DFT results

Within LAK, an O vacancy in a stack of monoclinic HfO2(010) between W(110) electrodes (1.7 Å from the electrode's outer plane at interface 1, at a site bonded to 1 Hf + 2 W, 9.4×10¹³ per cm²) (remark: one site in one model; only its sign was checked against measurements) is found to have a Δφ_bn (positive if EWF rises) of 0.02 eV.

aluminum on hafnium's site in a stack of monoclinic HfO2(010) sandwiched between TiN(001) electrodes with 7.5 more oxygen atoms per nm² (in m-HfO2, 3.4 Å from the outermost atomic plane of the electrode at interface 1, coordinated by 7 O, 9.4×10¹³ cm⁻²) was studied in DFT-HSE06 (remark: one site in one model; the defect moves or rebonds away from this site; includes a wider rearrangement of the stack; another form of the defect shifts it differently; only its sign was checked against measurements), where its Δφ_bn (positive if EWF rises) equals 0.10 eV.

Within DFT-HSE06, H interstitial in a monoclinic ZrO2(010) stack sandwiched between TiN(001) electrodes, with 5.5 more O atoms per nm² (N = 9.2×10¹³ cm⁻², inside the electrode at 3.3 Å from interface 1) (remark: one site in one model; only metastable here; only its sign was checked against measurements) is found to have a Δφ_bn (positive if EWF rises) of 0.01 eV.

C in place of O in the a-Al2O3 stack between TiN(001) electrodes (2.1 Å from the outermost electrode layer at interface 1, site with 3 Al + 1 Ti nearest neighbours, areal density 8.6×10¹³ cm⁻²) was studied in DFT-r2SCAN (remark: one site in one model; includes a wider rearrangement of the stack; only its sign was checked against measurements), where its Δφ_bn (positive if EWF rises) equals 0.32 eV.

a Ti vacancy in a stack of orthorhombic Hf0.5Zr0.5O2 between TiN(111) electrodes (in the outermost electrode layer at interface 1, site coordinated by 3 N, 1 O and 1 Zr, areal density 6.3×10¹³ cm⁻²) was studied in DFT-PBEsol (remark: one site in one model; the defect moves or rebonds away from this site; includes another atom's leaving its site; includes a wider rearrangement of the stack; another form of the defect shifts it differently; the oxide holds a little charge at the Fermi level; only its sign was checked against measurements), where its Δφ_bn (positive if EWF rises) equals 0.22 eV.

H_i in a supercell of amorphous HfO2 between Ti3AlC(001) electrode slabs (0.9 Å from the outermost electrode layer at interface 1, areal density 7.2×10¹³ cm⁻²) was studied in DFT-HSE06 (remark: one site in one model; run without spin; only its sign was checked against measurements), where its Δφ_bn (positive if EWF rises) equals 0.04 eV.

Within DFT-PBEsol, Cl doping on the O site in an amorphous HfO2 capacitor stack with Pt(111) electrodes on both sides (2.1 Å from the outermost electrode layer at interface 1, site with 2 Hf + 1 Pt nearest neighbours, areal density 9.9×10¹³ cm⁻²) (remark: one site in one model; includes another atom's leaving its site; includes a wider rearrangement of the stack; another form of the defect shifts it differently; only its sign was checked against measurements) is found to have a Δφ_bn (positive if EWF rises) of -0.39 eV.

Within LAK, C doping on the O site in an amorphous HfO2 capacitor stack with Ru(0001) electrodes on both sides (1.3 Å from the outermost electrode layer at interface 1, site with 3 Hf + 1 Ru nearest neighbours, areal density 10.5×10¹³ cm⁻²) (remark: one site in one model; the defect moves or rebonds away from this site; includes another atom's leaving its site; includes a wider rearrangement of the stack; only its sign was checked against measurements) is found to have a Δφ_bn (positive if EWF rises) of 0.11 eV.

Within DFT-r2SCAN, an O vacancy in a stack of orthorhombic Hf0.5Zr0.5O2 between W(001) electrodes (o-Hf0.5Zr0.5O2, interface 1, distance to outer electrode plane 4.1 Å, first shell 1 Hf + 2 Zr, 7.5×10¹³/cm²) (remark: one site in one model; only its sign was checked against measurements) is found to have a Δφ_bn (positive if EWF rises) of -0.01 eV.

Within DFT-PBEsol, an oxygen vacancy in a TaN(001)/m-HfO2(001)/TaN(001) electrode stack (2.0 Å from the outermost electrode layer at interface 1, site with 2 Hf + 1 Ta nearest neighbours, areal density 7.5×10¹³ cm⁻²) (remark: one site in one model; the defect moves or rebonds away from this site; only its sign was checked against measurements) is found to have a Δφ_bn (positive if EWF rises) of 0.05 eV.

Within DFT-PBEsol, C interstitial in an Mo(110)/amorphous Al2O3/Mo(110) stack (1.3 Å from the outermost electrode layer at interface 1, areal density 8.9×10¹³ cm⁻²) (remark: one site in one model; includes a wider rearrangement of the stack; another form of the defect shifts it differently; only its sign was checked against measurements) is found to have a Δφ_bn (positive if EWF rises) of -0.22 eV.

Within LAK, O interstitial in an W(110)/amorphous Al2O3/W(110) stack (1.5 Å from the outermost electrode layer at interface 2, areal density 8.8×10¹³ cm⁻²) (remark: one site in one model; only its sign was checked against measurements) is found to have a Δφ_bn (positive if EWF rises) of 0.18 eV.